When triclinic PdPtAs4 (space group P-1) (1 + 1 superlattice) is calculated with DFT (PBE), the vt (polycrystal) is 2.309 km/s and the θD from elastic constants is 278.6 K.
We ran DFT (PBEsol) on rhombohedral ordered AlAs0.5P0.5 (space group R3m) (1 + 1 superlattice) and found that its vt (polycrystal) is 3.724 km/s and its θD from elastic constants is 442.8 K.
We ran DFT (PBEsol) on orthorhombic ordered InI0.5Br0.5 (space group Amm2) (1 + 1 superlattice) and found that its vt (polycrystal) is 1.322 km/s and its θD from elastic constants is 137.5 K.